a learned potential, in random cells that it relaxed and DFT didn't run on TiW7 (No. 229), pair: Ti W finished: ordering energy from a machine-learning potential, with cells relaxed by the potential rather than by DFT = 5 meV atom⁻¹
a learned potential, in random cells that it relaxed and DFT didn't run on Ta2VC2 (R-3m), pair: Ta V finished: ordering energy from a machine-learning potential, with cells relaxed by the potential rather than by DFT = -13 meV atom⁻¹
a learned potential, in random cells that it relaxed and DFT didn't run on Cu3GaSe4 (I-42m), pair: Cu Ga finished: ordering energy from a machine-learning potential, with cells relaxed by the potential rather than by DFT = 12 meV atom⁻¹
a learned potential, in random cells that it relaxed and DFT didn't run on MgSnSb2 (I-42d), pair: Mg Sn finished: ordering energy from a machine-learning potential, with cells relaxed by the potential rather than by DFT = 58 meV atom⁻¹
a learned potential, in random cells that it relaxed and DFT didn't run on HfTaN (P4/nmm), pair: Hf Ta finished: ordering energy from a machine-learning potential, with cells relaxed by the potential rather than by DFT = 289 meV atom⁻¹
a learned potential, in random cells that it relaxed and DFT didn't run on Zr5GeSb3 (P63/mcm), pair: Ge Sb finished: ordering energy from a machine-learning potential, with cells relaxed by the potential rather than by DFT = 89 meV atom⁻¹
a learned potential, in random cells that it relaxed and DFT didn't run on Pt7Ga (No. 225), pair: Ga Pt finished: ordering energy from a machine-learning potential, with cells relaxed by the potential rather than by DFT = 28 meV atom⁻¹
a learned potential, in random cells that it relaxed and DFT didn't run on Al2SiTe (No. 122), pair: Si Te finished: ordering energy from a machine-learning potential, with cells relaxed by the potential rather than by DFT = 74 meV atom⁻¹